Calculated properties

ordered Hf0.5Zr0.5C (space group #123); DFT-PBEsol; elastic modulus C33 524.9 GPa; elastic modulus C44 164.2 GPa; Poisson's ratio (Voigt–Reuss–Hill average) 0.205; vL (polycrystal) 7.049 km s⁻¹; polycrystalline transverse sound velocity 4.293 km s⁻¹; Debye temperature from elastic constants 608.7 K
scheelite-type KTcO4 (space group I41/a); DFT-PBEsol; elastic modulus C33 35.09 GPa; elastic modulus C44 13.49 GPa; Poisson's ratio (Voigt–Reuss–Hill average) 0.276; vL (polycrystal) 3.389 km s⁻¹; polycrystalline transverse sound velocity 1.885 km s⁻¹; Debye temperature from elastic constants 244.1 K
PtRu2Hf3 (space group #123); DFT-PBEsol; elastic modulus C33 243.8 GPa; elastic modulus C44 71.56 GPa; Poisson's ratio (Voigt–Reuss–Hill average) 0.360; vL (polycrystal) 4.353 km s⁻¹; polycrystalline transverse sound velocity 2.035 km s⁻¹; Debye temperature from elastic constants 265.4 K
Sc2BaAs2 (space group #139); DFT-PBEsol; elastic modulus C33 64.00 GPa; elastic modulus C44 23.23 GPa; direction-averaged Drude plasma frequency 2.880 eV; intraband plasma energy for polarisation parallel to the basal plane 2.615 eV; intraband plasma frequency ωp (E ∥ c) 3.348 eV; product of resistivity and electron mean free path, averaged over directions 17.52 10⁻¹⁶ Ω m²
AlNb4SiN2 (space group #187); DFT-PBEsol; elastic modulus C33 341.8 GPa; elastic modulus C44 151.5 GPa; Poisson's ratio (Voigt–Reuss–Hill average) 0.306; vL (polycrystal) 6.982 km s⁻¹; polycrystalline transverse sound velocity 3.691 km s⁻¹; Debye temperature from elastic constants 516.0 K
CoPdHfSi2 (space group #119); DFT-PBEsol; elastic modulus C33 327.7 GPa; elastic modulus C44 86.78 GPa; direction-averaged Drude plasma frequency 4.521 eV; intraband plasma energy for polarisation parallel to the basal plane 3.390 eV; intraband plasma frequency ωp (E ∥ c) 6.192 eV; product of resistivity and electron mean free path, averaged over directions 12.68 10⁻¹⁶ Ω m²
Cu3K3As2 (space group #166); DFT-PBEsol; elastic modulus C33 53.06 GPa; elastic modulus C44 16.48 GPa; Poisson's ratio (Voigt–Reuss–Hill average) 0.294; vL (polycrystal) 3.385 km s⁻¹; polycrystalline transverse sound velocity 1.828 km s⁻¹; Debye temperature from elastic constants 211.2 K
In3IrLa (space group #107); DFT-PBEsol; elastic modulus C33 106.5 GPa; elastic modulus C44 24.51 GPa; Poisson's ratio (Voigt–Reuss–Hill average) 0.374; vL (polycrystal) 3.410 km s⁻¹; polycrystalline transverse sound velocity 1.528 km s⁻¹; Debye temperature from elastic constants 178.2 K
InCuCd2S4 (space group #121); DFT-PBEsol; elastic modulus C33 87.51 GPa; elastic modulus C44 31.27 GPa; Poisson's ratio (Voigt–Reuss–Hill average) 0.356; vL (polycrystal) 4.461 km s⁻¹; polycrystalline transverse sound velocity 2.108 km s⁻¹; Debye temperature from elastic constants 249.6 K
Sn2VSe6 (space group #148); r2SCAN+D3(BJ) (remark: not the ground state; doubtful); elastic modulus C33 28.90 GPa; elastic modulus C44 10.38 GPa; Poisson's ratio (Voigt–Reuss–Hill average) 0.280
Mo2Ni (space group I4/mcm); BEEF-vdW; elastic modulus C33 354.1 GPa; elastic modulus C44 105.2 GPa; Poisson's ratio (Voigt–Reuss–Hill average) 0.332; vL (polycrystal) 6.040 km s⁻¹; polycrystalline transverse sound velocity 3.028 km s⁻¹; Debye temperature from elastic constants 416.7 K
Sc2HfIr2 (space group P-3m1); HSE12s; elastic modulus C33 177.2 GPa; elastic modulus C44 74.01 GPa; Poisson's ratio (Voigt–Reuss–Hill average) 0.326; vL (polycrystal) 4.491 km s⁻¹; polycrystalline transverse sound velocity 2.281 km s⁻¹; Debye temperature from elastic constants 281.9 K
GaTiZr4 (space group #123); DFT-PBEsol; elastic modulus C33 133.8 GPa; elastic modulus C44 47.51 GPa; Poisson's ratio (Voigt–Reuss–Hill average) 0.351; vL (polycrystal) 4.788 km s⁻¹; polycrystalline transverse sound velocity 2.292 km s⁻¹; Debye temperature from elastic constants 282.5 K
MnNbAl (space group P63/mmc); hybrid DFT (HSE06); elastic modulus C33 209.6 GPa; elastic modulus C44 53.00 GPa; highest spin magnetic moment among all atomic sites 3.978 Bohr magnetons; Poisson's ratio (Voigt–Reuss–Hill average) 0.238; vL (polycrystal) 5.937 km s⁻¹; polycrystalline transverse sound velocity 3.481 km s⁻¹
Sb2GaN2As (space group #156); HSEsol; elastic modulus C33 147.3 GPa; elastic modulus C44 47.55 GPa; Poisson's ratio (Voigt–Reuss–Hill average) 0.359; vL (polycrystal) 4.453 km s⁻¹; polycrystalline transverse sound velocity 2.089 km s⁻¹; Debye temperature from elastic constants 266.3 K
InAgGeO4 (space group #82); DFT (r2SCAN); elastic modulus C33 57.06 GPa; elastic modulus C44 14.83 GPa; Poisson's ratio (Voigt–Reuss–Hill average) 0.404; vL (polycrystal) 3.918 km s⁻¹; polycrystalline transverse sound velocity 1.570 km s⁻¹; Debye temperature from elastic constants 208.4 K